Crystal & Symmetry & Case & Theory & Remark & Electronic DOS in a window of about ±0.4 eV centered on the Fermi energy [states/eV per atom] \\
\hline
Ga$_{2}$In$_{2}$Ti$_{2}$Ca & Imm2 & - & WC & - & 0.818 \\
CoRu$_{5}$ & R32 & - & r2SCAN meta-GGA & - & 0.940 \\
Ti2Ni & Fd-3m & - & GGA-PBEsol & - & 1.485 \\
InPd$_{6}$Zr & P4/mmm & - & r2SCAN meta-GGA & doubtful: the average over energy may be far from the value at the Fermi level itself, and can even change the other way & 0.388 \\
Nb$_{2}$Ba$_{3}$S$_{7}$ & I4/mmm & neutral S$_{\mathrm{i}}$, supercell size: 24 atoms & GGA-PBEsol & - & 0.266 \\
AlB2-type TaB$_{2}$ & - & - & vdW-DF-cx & - & 0.333 \\
GaPtTiLi & P4/nmm & - & LAK & - & 0.399 \\
CuPd$_{9}$Zr$_{2}$ & P4/mmm & Y$_{\mathrm{Zr}}$, 1/4 substitution & vdW-DF2 & - & 0.669 \\
Ga$_{6}$Y$_{2}$La & P-31m & Ge$_{\mathrm{Ga}}$, 1/18 substitution & r2SCAN meta-GGA & - & 0.374 \\
GaZr$_{4}$C$_{2}$P & P-6m2 & Sn$_{\mathrm{Ga}}$, 1/4 substitution & GGA-PBEsol & - & 0.393 \\
Pd5BiSe & P4/mmm & neutral Bi vacancy, 28-atom cell & TM & doubtful: the average over energy may be far from the value at the Fermi level itself, and can even change the other way & 0.604 \\
Nb$_{2}$HfC$_{3}$ & P-3m1 & Zr$_{\mathrm{Nb}}$, 1/8 substitution & HISS & - & 0.212 \\
rock-salt HgTe & Fm-3m & - & MS2 & - & 0.514 \\
PtBaN & P4$_{2}$/mmc & neutral V$_{\mathrm{N}}$, supercell size: 24 atoms & HSE06 hybrid DFT & - & 0.269 \\
Pb$_{7}$SnCu$_{4}$ & P-43m & - & r2SCAN meta-GGA & doubtful & 0.569 \\
Ti$_{2}$NbTa$_{3}$C$_{6}$ & P3m1 & - & AM05 & - & 0.323 \\